Simulation summary

The (Sc_Hf + Ta_Hf) complex in ordered Hf0.5Zr0.5O2 (Pc, #7) (polar orthorhombic phase, Hf and Zr in alternate (001) planes, charge -1, spin 1/2, about C1 symmetry, nucleus: Zr with 7 O at 2.04 to 2.26 Å, 3.44 Å from the atom with the most spin) was studied in DD-PBE0 on HSE06 geometries (remark: hardly checked against measurements for such a metal; the isotropic part lacks core polarization), where its axial hyperfine parameter b of ⁹¹Zr (defined by A∥ = a + 2b) equals -0.50 MHz.

The (Al_Zr + La_Zr) complex in monoclinic ZrO2 (charge -1, spin 1/2, about C1 symmetry, nucleus: Zr with 7 O at 2.03 to 2.36 Å, 2.15 Å from the atom with the most spin) was studied in PBEsol on HSE06 geometries (remark: this charge is never the stable one; the isotropic part lacks core polarization), where its axial hyperfine parameter b of ⁹¹Zr (defined by A∥ = a + 2b) equals -0.51 MHz.

The (F_O + Y_Zr) complex in zircon (ZrSiO4) (charge +1, spin 1/2, about C1 symmetry, nucleus: Zr with 8 O at 2.07 to 2.31 Å, 2.2 Å from the atom with the most spin) was studied in r²SCAN on HSE06 geometries (remark: the isotropic part lacks core polarization; in a test radical the isotropic part was over 25% off the all-electron value), where its axial hyperfine parameter b of ⁹¹Zr (defined by A∥ = a + 2b) equals 0.51 MHz.